First-principles data

orthorhombic Mg14HfCu [Amm2, No. 38] by r²SCAN => plasma frequency 3.54 eV, rms Fermi velocity 5.22 ×10⁵ m/s, resistivity times mean free path 22.3 ×10⁻¹⁶ Ω m², lowest plasma frequency 2.71 eV, highest plasma frequency 3.98 eV, resistivity times mean free path along best axis 18.4 ×10⁻¹⁶ Ω m²
monoclinic Zr6B2CS3 [C2/m, No. 12] by r²SCAN => plasma frequency 4.12 eV, rms Fermi velocity 5.58 ×10⁵ m/s, resistivity times mean free path 17.1 ×10⁻¹⁶ Ω m², lowest plasma frequency 2.41 eV, highest plasma frequency 4.84 eV, resistivity times mean free path along best axis 12.6 ×10⁻¹⁶ Ω m²
C15 LuIr2 by r²SCAN => plasma frequency 2.71 eV, rms Fermi velocity 2.90 ×10⁵ m/s, resistivity times mean free path 21.9 ×10⁻¹⁶ Ω m²
tetragonal Sr2Rh4Sn3Ge [P-4m2, No. 115] by r²SCAN => plasma frequency 3.62 eV, rms Fermi velocity 4.84 ×10⁵ m/s, resistivity times mean free path 19.2 ×10⁻¹⁶ Ω m², lowest plasma frequency 2.08 eV, highest plasma frequency 4.18 eV, resistivity times mean free path along best axis 14.5 ×10⁻¹⁶ Ω m²
tetragonal CaMgAl3 [I-4m2, No. 119] by r²SCAN => plasma frequency 4.37 eV, rms Fermi velocity 8.51 ×10⁵ m/s, resistivity times mean free path 22.7 ×10⁻¹⁶ Ω m², lowest plasma frequency 2.96 eV, highest plasma frequency 4.93 eV, resistivity times mean free path along best axis 18.1 ×10⁻¹⁶ Ω m²
monoclinic Gd3Au4Al2 [C2/m, No. 12] by r²SCAN => plasma frequency 2.99 eV, rms Fermi velocity 3.82 ×10⁵ m/s, resistivity times mean free path 22.5 ×10⁻¹⁶ Ω m², lowest plasma frequency 2.30 eV, highest plasma frequency 3.68 eV, resistivity times mean free path along best axis 15.6 ×10⁻¹⁶ Ω m²
rhombohedral Tl3Ce3InS8 [R-3m, No. 166] by r2SCAN+rVV10 => plasma frequency 0.15 eV, rms Fermi velocity 0.12 ×10⁵ m/s, resistivity times mean free path 343 ×10⁻¹⁶ Ω m², lowest plasma frequency 0.05 eV, highest plasma frequency 0.17 eV, resistivity times mean free path along best axis 254 ×10⁻¹⁶ Ω m²
V2Pd3Pt [Pmm2] by r²SCAN => plasma frequency 3.41 eV, rms Fermi velocity 3.23 ×10⁵ m/s, resistivity times mean free path 15.4 ×10⁻¹⁶ Ω m², lowest plasma frequency 2.72 eV, highest plasma frequency 3.95 eV, resistivity times mean free path along best axis 13.7 ×10⁻¹⁶ Ω m²